{"formula": "Sc4Zn3Al", "sg": "R-3m", "case": "(11-20) surface, 11.7 Å film", "xc": "HSE12", "WF [eV]": 3.97}
{"formula": "Co3PdNi2", "sg": "P3m1, #156", "case": "(11-20) surface, film 6.3 angstroms in thickness", "xc": "SOGGA", "WF [eV]": 4.51}
{"formula": "Nb2Ru6B", "sg": "Fm-3m, #225", "case": "(111) surface, film 18.2 angstroms in thickness", "xc": "r2SCAN+D3(BJ)-ATM", "WF [eV]": 4.96}
{"formula": "MgYNi2Si2", "sg": "P-3m1, #164", "case": "(11-20) surface, film 8.1 angstroms in thickness", "xc": "DFT-PBEsol", "WF [eV]": 4.20}
{"formula": "V2GaC", "sg": "P63/mmc", "case": "(11-20) surface, 4.4 Å film", "xc": "DFT-PBEsol", "WF [eV]": 4.23}
{"formula": "Fe2Al3", "sg": "I4/mmm", "case": "(001) surface, 14.2 Å film", "xc": "WC", "WF [eV]": 3.08}
{"formula": "Y3CuGa2Al3", "sg": "P-62m, #189", "case": "(10-10) surface, film 17.9 angstroms in thickness", "xc": "HSEsol", "WF [eV]": 3.27}
{"formula": "ordered MgIn0.75Ga0.25", "sg": "P4/mmm, #123", "case": "(110) surface, film 6.8 angstroms in thickness", "xc": "DFT (LDA)", "WF [eV]": 4.15}
{"formula": "CoCrP2", "sg": "P2_1/m, #11", "case": "(001) surface, film 17.3 angstroms in thickness", "xc": "HSE03", "remark": "doubtful: the cells may be in different spin or electronic states, so their differences needn't come from the stated change", "WF [eV]": 5.47}
{"formula": "Sc3CoIn2", "sg": "P4/mmm, #123", "case": "(110) surface, film 9.0 angstroms in thickness", "xc": "DFT-PBEsol", "WF [eV]": 3.90}
{"formula": "InSb2Te4", "sg": "R-3m, #166", "case": "ultrathin sheet, 2L", "xc": "rev-vdW-DF2", "WF [eV]": 4.82}
{"formula": "La2Pd6In", "sg": "P-3m1, #164", "case": "(10-11) surface, film 3.9 angstroms in thickness", "xc": "DFT (r2SCAN)", "WF [eV]": 2.99}
{"formula": "OsO2Cl2", "sg": "I4/mmm", "case": "sheet, 3 layers", "xc": "r2SCAN+D3(BJ)-ATM", "remark": "doubtful", "WF [eV]": 7.04}
{"formula": "Si2Te", "sg": "Cmcm", "case": "sheet, 2 layers", "xc": "DFT (r2SCAN)", "WF [eV]": 4.11}
{"formula": "Ba2In3Bi2", "sg": "C2/m, #12", "case": "(100) surface, film 17.3 angstroms in thickness", "xc": "hybrid DFT (HSE06)", "WF [eV]": 3.46}
{"formula": "TiW2", "sg": "I4/mmm, #139", "case": "(101) surface, film 11.9 angstroms in thickness", "xc": "hybrid DFT (HSE06)", "WF [eV]": 3.99}